Computed values

1. monolayer MoS2, with one top S in 16 missing, etch step CHF3(g) → CHF2 (on 1 S) + F (on 2 Mo) (CHF3 breaking its C-F bond), 1.40 nm² cell: RPBE//r2SCAN+rVV10 (remark: not checked against measurements) net energy change ΔE from infinitely separated reactants to the lowest-energy product structure found for the same dissociation (whether or not bonded as in the equation) 1.72 eV
2. bare β-Si3N4(10-10), etch step HCl(g) → Cl (on 1 Si) + H (on 1 N) (HCl splitting its H-Cl bond, starting over Si and N), 1.32 nm² cell: HSE06-D3(BJ)//r2SCAN+rVV10 (remark: not checked against measurements; other bonds change too) lowest-energy-product ΔE for the same dissociation, from separated reactants, bonding may differ from the equation -4.29 eV
3. clean 4H-SiC(11-20), etch step CH3F(g) → CH3 (on 1 Si) + F (on 1 Si) (CH3F breaking its C-F bond), in-plane supercell area: 1.07 nm2: HSE06-D3(BJ)//r2SCAN+rVV10 (remark: not checked against measurements) net energy change ΔE from infinitely separated reactants to the lowest-energy product structure found for the same dissociation (whether or not bonded as in the equation) -4.33 eV